Simulation summary

BaAu₃Ga₄ (No. 123) was studied in r2SCAN, where its net spin moment equals 0.0 μ_B/atom.
LaOCl (No. 166) was studied in r2SCAN, where its shear modulus equals 13 GPa and its modulus of elasticity in tension equals 33 GPa.
Within r2SCAN, Ir₂OsAs₂S₄ (No. 14) (no spin) is found to have a formation enthalpy of -0.6 eV atom⁻¹.
NbMnCo (No. 74) was studied in r2SCAN, where its net spin moment equals 0.0 μ_B/atom.
Ba10Ru2O13 (Cmmm) was studied in r2SCAN, where its net spin moment equals 0.0 μ_B/atom.
TiNiH₃ (No. 63) was studied in r2SCAN, where its ρ_calc equals 5.35 g/cm^3, its E_compound − E_competing phases equals -11 meV atom⁻¹, its cohesive energy equals 3.62 eV atom⁻¹ and its density of states at the Fermi energy equals 0.32 per eV per atom.
Within r2SCAN+rVV10, the (021) surface of Cs₃RbPtTe (No. 31) is found to have a surface energy per unit area of 0.3 J/m^2.
Within r2SCAN, the (105) surface of Ag₅Ga₆O₁₂ (No. 82) is found to have a surface energy per unit area of 1.0 J/m^2.